Compound  System  Theory  Remark  BDE(0 K) [eV]
Br atom loss from gaseous SiHBr2 to form SiHBr  -  CCSD(T)//ωB97X-D3(BJ)  not checked against measurements  2.56
the gas-phase dissociation CH3CHF → CHF + CH3  parent molecule: 1-fluoroethyl radical  CCSD(T)//ωB97X-D3(BJ)  not checked against measurements  3.69